Calculated properties

## MgMnIn4Se8 in R3m, rhombohedral
GGA-PBEsol results
remark: not the ground state
density of states within about 0.4 eV of the Fermi level: 0.156 states/eV per atom
spin polarisation near the Fermi level: 52.62 %
largest spin moment on one atom: 4.209 μB

## GaPSe4 in P-42c, tetragonal, Ga-site Sn (SnGa), 1/4 substitution
LDA results
remark: doubtful: the moment doesn't fit the electron count, so bands are partly filled on this k-mesh
calculated widest gap near the Fermi level: 0.612 eV
calculated gap between filled and empty levels: 0.000 eV

## ordered Hf0.5Zr0.5N in P-6m2, hexagonal, N-site C (CN), dopant: C, 12.5%
optB88-vdW results
density of states within about 0.4 eV of the Fermi level: 0.242 states/eV per atom

## Sr2AgZn in P4/mmm, tetragonal, neutral Ag self-interstitial (Ag(i)), 32-site supercell
r²SCAN results
density of states within about 0.4 eV of the Fermi level: 0.677 states/eV per atom

## In2S2Se in C2/c, monoclinic, (0 0 1)-oriented surface, 8.9 Å thick film
HSE06 results
ionization energy: 6.96 eV

## Ni8Al in I4/mmm, tetragonal
HISS results
calculated band gap: 0.00 eV

## ZrCuSi2 in P4/nmm, neutral Si-on-Cu antisite, 32-atom cell
GGA-PBEsol results
density of states within about 0.4 eV of the Fermi level: 0.239 states/eV per atom

## Mg2Ag5Cu in Pbam, orthorhombic, Mg-site Au (AuMg), 1/8 substitution
vdW-DF3-opt2 results
density of states within about 0.4 eV of the Fermi level: 0.283 states/eV per atom

## SrCu12 in C2/m, monoclinic, neutral Sr self-interstitial (Sr(i)), Cu-rich limit, 26-atom supercell
HSE06 results
remark: doubtful: it includes the strain energy of another functional's geometry
defect formation energy: 5.32 eV

## FePd2Au in P4/mmm, (110) surface, 7.8 Å film
vdW-DF-cx results
net moment: 0.92 μB/atom

## Al7As2Sb5 in Cm, monoclinic, neutral missing Al atom (VAl) (site 2 of 7), pure-element reservoirs, 42-atom supercell
AM05 results
remark: doubtful: it includes the strain energy of another functional's geometry
defect formation energy: 2.59 eV

## PtAu4 in I4/m, (101) surface, 10.3 Å film
GGA-PBEsol results
surface energy: 1.41 J/m2